Computed values

[r²SCAN] InGaZnO4 in P2/m, magnesium-on-zinc substitution paired with the oxygen self-interstitial, row-ordered Ga/Zn, charge state +2: Bader charge of Zn (one atom 3.1 Å from the defect's centre) = 1.33 e, Bader charge of In (one atom 3.2 Å from the defect's centre) = 1.94 e, Bader charge of O (mean over 2 atoms 3.3 Å from the defect's centre) = -1.28 e, Bader charge of In (one atom 3.4 Å from the defect's centre) = 1.94 e, Bader charge of O (one atom 3.4 Å from the defect's centre) = -1.27 e, Bader charge of O (one atom 3.6 Å from the defect's centre) = -1.25 e
[DD-PBE0 on HSE06 geometries] GaAs, arsenic vacancy defect, charge +2, spin 1/2, about C3v symmetry, nucleus: Ga with 4 As at 2.45 to 2.49 Å, 3.84 Å from the atom with the most spin, mean of 6 alike (remark: this charge is never the stable one; the isotropic part lacks core polarization): isotropic ⁶⁹Ga hyperfine coupling a = 31.9 MHz, axial ⁶⁹Ga hyperfine coupling b (A∥ = a + 2b) = 1.54 MHz
[RPBE] GaN in P63mc, wurtzite phase, under pure shear stress on the (0001) plane in the [2-1-10] direction (remark: not checked against measurements): engineering shear strain at the peak stress = 31.5 %
[TASK on r²SCAN geometries] SiGe (F-43m) with a substitutional thallium concentration of 1.5×10²¹ cm⁻³ (6.25% of the silicon sublattice), ordered alloy, periodic dopants in charge state q = 0, undoped lattice parameters from r2SCAN, w/o SOC (remark: not checked against measurements): dopant scattering potential for holes (rms matrix element times cell volume, between states 0.80 Å⁻¹ apart and 0.36 eV from the band edge) = 180 eV Å³